{"compound": "CaZnF4(001) (I41/a) on a BN(100) (F-43m) substrate", "method": "r2SCAN+rVV10", "separation work [J m-2]": 2.98, "shortest distance across the interface [angstrom]": 1.51, "interface dipole [eV]": -2.39}
{"compound": "R-3m TlSbTe2(0001) on Pmn21 Ag3AsS4(010)", "method": "r2SCAN+rVV10", "separation work [J m-2]": 0.33, "shortest distance across the interface [angstrom]": 2.98, "interface dipole [eV]": -0.79}
{"compound": "HfB2 on top of CdS(0001)", "method": "r2SCAN with HSE06 band edges", "remark": "this method failed a lab check: a barrier's change between two contacts on one III–V crystal; this method failed a lab check: a barrier's change between two nitrides or other such compounds on Si or Ge", "Schottky barrier Φn [eV]": 0.64, "Schottky barrier Φp [eV]": 1.52}
{"compound": "Pt2Ge on top of Ge(111)", "method": "r2SCAN with HSE06 band edges", "Schottky barrier Φn [eV]": 0.73, "Schottky barrier Φp [eV]": -0.08}
{"compound": "CaSi on top of Cd2SeTe(110)", "method": "r2SCAN", "interface energy per unit area [J m-2]": -1.20}
{"compound": "SrZrN2(10-14) (R-3m) on an Ag2GeS3(100) (Cmc21) substrate", "method": "r2SCAN+rVV10", "separation work [J m-2]": 0.89, "shortest distance across the interface [angstrom]": 2.21}
{"compound": "CuAlTe2(001) (I-42d)/InP(100) (F-43m) heterojunction, fit 2", "method": "HSE06", "remark": "not checked against measurements", "valence-band edge of the film above that of the substrate [eV]": 0.85, "conduction-band edge of the film above that of the substrate [eV]": 1.57}
{"compound": "ZnSnAs2(110) (I-42d) on a Ge(110) (Fd-3m) substrate", "method": "r2SCAN+rVV10", "separation work [J m-2]": 2.02, "minimum film–substrate interatomic distance [angstrom]": 2.40, "interface dipole [eV]": -0.13}
{"compound": "Nb(110) on Si2N2O(010)", "method": "r2SCAN+rVV10", "remark": "this method failed its lab check", "ideal work of separation (W_sep) [J m-2]": 2.81, "Wad (capped at 2γ_metal) [J m-2]": 2.81, "contact angle θ [degrees]": 82}
{"compound": "YNbO4(010) (C2/c)/C(110) (Fd-3m) heterojunction", "method": "r2SCAN+rVV10 with HSE06 band edges", "valence-band edge of the film above that of the substrate [eV]": -2.42, "conduction-band edge of the film above that of the substrate [eV]": -2.54}
{"compound": "CdTe(110) (F-43m)/Ge(110) (Fd-3m) heterojunction", "method": "r2SCAN+rVV10 with HSE06 band edges", "valence-band edge of the film above that of the substrate [eV]": -1.17, "conduction-band edge of the film above that of the substrate [eV]": -0.55, "lab value": "the interface of Ge with CdTe: valence band offset = 0.85 eV (in size, amorphous Ge on cleaved CdTe, photoemission), conduction band offset = 0.08 eV (in size, amorphous Ge on cleaved CdTe, photoemission)"}
{"compound": "ZrSiS(001) (P4/nmm) on a Sc2Si2O7(110) (C2/m) substrate", "method": "r2SCAN+rVV10", "remark": "this method failed a lab check: work of separation", "separation work [J m-2]": 0.30}
{"compound": "P-3m1 ZrS2(0001) on P63/mmc MoTe2(0001)", "method": "r2SCAN+rVV10", "separation work [J m-2]": 0.37, "shortest distance across the interface [angstrom]": 3.71, "interface dipole [eV]": 0.79}
{"compound": "SrTiO3(100) (Pm-3m)/YN(100) (Fm-3m) heterojunction", "method": "r2SCAN+rVV10 with HSE06 band edges", "valence-band edge of the film above that of the substrate [eV]": -1.66, "conduction-band edge of the film above that of the substrate [eV]": 0.61}
{"compound": "V2AlC(0001) (P63/mmc) on a CsCuO(110) (Cmcm) substrate", "method": "r2SCAN+rVV10", "remark": "this method failed a lab check: work of separation", "separation work [J m-2]": 0.40}
{"compound": "Na(110) on HfN(001)", "method": "r2SCAN+rVV10", "ideal work of separation (W_sep) [J m-2]": 0.84, "Wad (capped at 2γ_metal) [J m-2]": 0.53, "contact angle θ [degrees]": 0, "vertical distance across the interface [angstrom]": 2.86}